Simulation summary

## Cu3Y3SeS5 (space group P31m)
SOGGA results
directional harmonic mean hole mass ⟨1/mh*⟩⁻¹: 0.270 m₀

## Na5LiTePo2 (space group Imm2, No. 44)
optB86b-vdW results
remark: doubtful
directional harmonic mean hole mass ⟨1/mh*⟩⁻¹: 0.566 m₀

## Cs2AgIrCl6 (space group P-3m1, No. 164)
mBJ results
directional harmonic mean hole mass ⟨1/mh*⟩⁻¹: 3.078 m₀

## Ca2AuO2Br (space group R-3m, No. 166)
BLYP results
remark: doubtful
directional harmonic mean hole mass ⟨1/mh*⟩⁻¹: 7.620 m₀

## Au2CaSnSe2Te2 (space group C2, No. 5)
LDA results
directional harmonic mean hole mass ⟨1/mh*⟩⁻¹: 0.789 m₀

## Li2ZnSiS4 (space group Pmn21, No. 31)
PBEsol+D3 results
remark: doubtful
directional harmonic mean hole mass ⟨1/mh*⟩⁻¹: 1.295 m₀

## Na2Li2SrP2 (space group R-3m, No. 166)
PBEsol results
remark: doubtful
directional harmonic mean hole mass ⟨1/mh*⟩⁻¹: 0.405 m₀

## RbMgBi (space group P4/nmm, No. 129)
PBEsol results
directional harmonic mean hole mass ⟨1/mh*⟩⁻¹: 0.397 m₀
GH: 12.69 GPa
VRH Young's modulus: 31.40 GPa
elastic constant C11: 47.27 GPa
elastic constant C12: 7.06 GPa

## BeHgZn3S5 (space group R3m)
r2SCAN results
directional harmonic mean hole mass ⟨1/mh*⟩⁻¹: 0.596 m₀

## B5P2As2Sb (space group R3m)
PBEsol results
remark: doubtful: the gap is so narrow that the bands may be inverted
directional harmonic mean hole mass ⟨1/mh*⟩⁻¹: 0.298 m₀

## KNbO2 (space group R3m)
LDA (VWN) results
directional harmonic mean hole mass ⟨1/mh*⟩⁻¹: 0.536 m₀

## Sr2Pb3GeSb3As (space group Cm, No. 8)
HLE16 results
remark: doubtful: the gap is so narrow that the bands may be inverted
directional harmonic mean hole mass ⟨1/mh*⟩⁻¹: 0.478 m₀

## YMoN3 (space group Pmc21, No. 26)
r²SCAN+SOC results
directional harmonic mean hole mass ⟨1/mh*⟩⁻¹: 1.140 m₀

## Sn2Si5Ge (space group Pm, No. 6)
r2SCAN results
remark: doubtful: the gap is so narrow that the bands may be inverted
directional harmonic mean hole mass ⟨1/mh*⟩⁻¹: 0.174 m₀

## K2Na2SSe (space group P4mm, No. 99)
PBEsol results
remark: doubtful
directional harmonic mean hole mass ⟨1/mh*⟩⁻¹: 1.366 m₀

## KAg2SbSe3S (space group Cm, No. 8)
r2SCAN results
remark: doubtful: it relaxed to a cell whose proportions differ from the given one's by over 8%
directional harmonic mean hole mass ⟨1/mh*⟩⁻¹: 0.579 m₀

## MgPb4S5 (space group Immm, No. 71)
AK13 results
directional harmonic mean hole mass ⟨1/mh*⟩⁻¹: 0.311 m₀

## Rb2AuCl (space group R3m)
mTASK results
remark: doubtful
directional harmonic mean hole mass ⟨1/mh*⟩⁻¹: 4.792 m₀

## GaPS2Se2 (space group C2, No. 5)
r²SCAN+D3(BJ) results
directional harmonic mean hole mass ⟨1/mh*⟩⁻¹: 0.677 m₀

## PbCd3Se4 (space group Cm, No. 8)
r2SCAN results
directional harmonic mean hole mass ⟨1/mh*⟩⁻¹: 0.734 m₀

## CsBiS2 (space group R3m, No. 160)
PBEsol results
directional harmonic mean hole mass ⟨1/mh*⟩⁻¹: 1.392 m₀
GH: 20.83 GPa
VRH Young's modulus: 53.30 GPa
elastic constant C11: 65.40 GPa
elastic constant C12: 26.06 GPa

## BeCuInSe3 (space group Cm, No. 8)
PBEsol results
remark: doubtful
directional harmonic mean hole mass ⟨1/mh*⟩⁻¹: 0.180 m₀

## CsZnAs (space group P-6m2, No. 187)
LAK results
directional harmonic mean hole mass ⟨1/mh*⟩⁻¹: 0.195 m₀

## Cd2Hg3ZnS6 (space group Cm, No. 8)
GAM results
directional harmonic mean hole mass ⟨1/mh*⟩⁻¹: 0.241 m₀